In experiments on SnO2 (P42/mnm), the band gap is 3.6 eV (n-type). With DFT (r2SCAN), we obtain for a (110) slab of tetragonal rutile tin dioxide (6.8 Å film) a calculated E_g of 1.7 eV.
Experiment gives BAs (F-43m) a band gap of 1.8 eV (approximate value). With DFT (r2SCAN), we obtain for boron arsenide (BAs) (P6_3/mmc, no. 194) (remark: doubtful: so small a gap may close between the k-points) a calculated E_g of 0.0 eV.
Calculations on Pb4SnTe2S3 (C2/m, no. 12) with DFT (PBEsol) (remark: doubtful: the gap is so narrow that the bands may be crossed or inverted) yield a calculated E_g of 0.1 eV.
Calculations on an ultrathin sheet of In3GaSe4 (Pm, no. 6) (2 layers) with hybrid DFT (HSE06) yield a calculated E_g of 1.8 eV.
With r2SCAN+D4, we obtain for an ultrathin sheet of InAlS3 (Cm, no. 8) (1 layer) a calculated E_g of 1.7 eV.
With PBE+D3(BJ), we obtain for MgCdF4 (P4/mmm, no. 123) a calculated E_g of 4.0 eV.
With r2SCAN+D3(BJ)-ATM, we obtain for NbMo3Te8 (Pm, no. 6) a calculated E_g of 0.0 eV.
Calculations on an ultrathin sheet of Sn3H (with Cl for the outermost H) with HSE06+D3(BJ) yield a calculated E_g of 0.0 eV.
With r2SCAN0, we obtain for ZnCdTe2 (P-4m2) a calculated E_g of 2.9 eV.
Calculations on a (110) thin film of Au5Ag (about 8 Å thick ({210} on the underlying cubic axes), with Ni for the outermost Au) with DFT (PBEsol) yield a calculated E_g of 0.0 eV.
With hybrid DFT (HSE06), we obtain for a (110) slab of SrCaPBr (P4/mmm, no. 123) (9.2 Å film) a calculated E_g of 1.3 eV.
Calculations on a (100) slab of LiC (Immm, no. 71) (7.3 Å film) with LAK yield a calculated E_g of 4.0 eV.
Measurements on LiNbO3 (R3c) find a band gap of 4.0 eV (approximate value). Calculations on ferroelectric LiNbO3 (R3c) with HSE06@PBE yield a calculated E_g of 5.5 eV.
Calculations on SiGe5P8 (Pm, no. 6) with DFT (PBE) yield a calculated E_g of 0.0 eV.
With DFT (r2SCAN), we obtain for Ni3In2Sb2 (C2/m, no. 12) a calculated E_g of 0.0 eV.
With PBE+rVV10L, we obtain for an ultrathin sheet of Bi4TeS5 a calculated E_g of 1.0 eV.
With HSE06@PBE, we obtain for a (111) slab of antifluorite rubidium selenide (Fm-3m, no. 225) (13.8 Å film) a calculated E_g of 2.6 eV.
Calculations on In2TeSe (Cm, no. 8) with HSE06@PBE yield a calculated E_g of 0.9 eV.
When bulk ZrSi2 (phase not stated) is measured, the band gap is 0 eV (metallic, no gap). With RPBE, we obtain for a (001) slab of zirconium disilicide (ZrSi2) (Fddd, no. 70) (8.9 Å film) a calculated E_g of 0.0 eV.
Calculations on an ultrathin sheet of Ga2SeS with DFT (PBEsol) yield a calculated E_g of 2.1 eV.
When Al0.5In0.5N (alloy, wurtzite, P63mc) is measured, the optical gap is 2.56 eV (film, sputtered on sapphire, degenerate n-type 10^20-10^21 cm-3, Burstein-Moss shifted). Calculations on InAlN2 (P3m1, no. 156) with HSE06@PBE yield a calculated E_g of 2.1 eV.
Calculations on an ultrathin sheet of HfPtSSe3 (Pm, no. 6) (2 layers) with hybrid DFT (HSE06) yield a calculated E_g of 1.0 eV.
Experiment gives GeO2 (P3221) a band gap of 6.6 eV (hexagonal, quartz type). Calculations on α-quartz GeO2 (P3221) with PBE0@PBE yield a calculated E_g of 6.1 eV.
With PBE+D3(BJ), we obtain for yttrium chloride (YCl3) (C2/m, no. 12) a calculated E_g of 4.5 eV.
Calculations on LaScTe3 (P3m1) with hybrid DFT (HSE06) yield a calculated E_g of 1.7 eV.
Calculations on a (110) thin film of molybdenum (Mo) (about 9 Å thick, with W for the outermost Mo) with WC yield a calculated E_g of 0.0 eV.
In the lab, bulk As2Se3 (amorphous) shows an optical gap of 1.76 eV (298 K, Tauc gap). With hybrid DFT (HSE06), we obtain for an ultrathin sheet of arsenic triselenide (As2Se3) (R-3m, no. 166) (1 layer) a calculated E_g of 1.2 eV.
In experiments on P3N5 (amorphous), the optical gap is 5.1 eV (film, approximate value). With LAK, we obtain for γ-triphosphorus pentanitride a calculated E_g of 3.5 eV.
With hybrid DFT (HSE06), we obtain for ScB2AlN4 (P3m1, no. 156) a calculated E_g of 3.2 eV.
Experimentally, BP (F-43m) has a band gap of 2.0 eV (adamantine, 300 K). With GW (G0W0@PBE), we obtain for zinc blende boron phosphide (F-43m, no. 216) a calculated E_g of 2.0 eV.
With PBE0@PBE, we obtain for a (100) thin film of zirconia (ZrO2) (about 8 Å thick) a calculated E_g of 6.3 eV.
With DFT (LDA), we obtain for the (110) surface of LiCrRu2 (Fm-3m) (6.2 Å film) (remark: doubtful) a calculated E_g of 0.0 eV.